DFT results

- surface reaction CHNH_ads → CH_ads + NH_ads on tetragonal WSi2(112), Si termination: rev-vdW-DF2 (remark: the surface itself rearranges) length of the breaking C-N bond in the transition state 1.82 angstrom, magnitude of the TS imaginary frequency with the slab atoms held fixed 524 cm^-1, net atomic Bader charges summed over the adsorbate in the transition state -2.10 e, change in forward activation energy on including zero-point energy -0.09 eV
- an O vacancy in amorphous In-Zn oxide (In:Zn = 1:2), mean over O sites bonded to 1 In + 2 Zn: r²SCAN (remark: a learned potential made the glass; not checked against measurements) energy relative to the average O site, charge +2 0.02 eV
- Sc- and W-codoped o-HfO2 (Pca2₁), Sc at 6.25% and W at 3.12% of the cation sublattice, cell and ions relaxed to zero stress, single Hf29Sc2WO64 SQS cell, single-domain state, 1 along the long axis, 3 along P measured from the fluorite phase: HSE06 (remark: not checked against measurements) C44 96 GPa, C55 85 GPa, C66 129 GPa
- an O vacancy in amorphous InGaZnO4 of low density (5.24 g/cm³), 168-atom sample no. 6, Fermi level at the conduction band minimum, against ½O2: HSE06 (relaxed in HSE06) (remark: a learned potential made the glass; not checked against measurements) formation energy of the energetically most favourable site, charge 0 2.45 eV